r2SCAN run on c-silicon, O–N complex (O_i–N_Si), charge 0, C1 symmetry, local vibrational mode: the highest of 4, an asymmetric Si-O-Si stretch finished: ν_harm = 1078 cm^-1, harmonic mode frequency ω (64-site supercell, Brillouin zone sampled at one point) = 1082 cm^-1, ¹⁸O-labelled mode wavenumber in the harmonic approximation (label replacing the ¹⁶O of the defect) = 1029 cm^-1
r²SCAN+rVV10 run on amorphous SiO2 with a surface OH density of 4.1 nm⁻², band of the O-H stretch of hydrogen-bonded OH bonded to Si (the higher in wavenumber of 2 such; 2 modes per cell) at the reacting site after the step O-SiHCl2* + H2O → O-SiHCl(OH)* + HCl (earlier: SiHCl3 binds at O-H and loses Cl as HCl), A_cell = 1.5 nm² (remark: such values missed their lab check in r2SCAN+rVV10; one small patch, and a learned potential made the glass; the product may have lower forms) finished: intensity-weighted harmonic frequency ΣI_iω_i/ΣI_i = 3474 cm^-1, ω_harm (D in place of H) = 2532 cm^-1